Simulation summary

hexagonal gallium(III) sulfide, +2% biaxial strain in the (0001) plane | HSE06 hybrid DFT | calculated smallest direct gap 2.911 eV; vs measured: unstrained Ga2S3 (Cc): band gap = 3.2 eV